Calculated properties

RPBE run on Ir3AuBi8 [R-3], (01-12) surface finished: DFT-RPBE OH adsorption energy = 0.40 eV, DFT-RPBE OOH adsorption energy = 3.68 eV, E_ads(OH) − E_ads(OOH) (RPBE) = -3.27 eV